Calculated properties

When KSn2AsBr2(11-20) in P-6m2, hexagonal (8.3 Å film) is calculated with PBEsol, the surface energy is 0.26 J/m².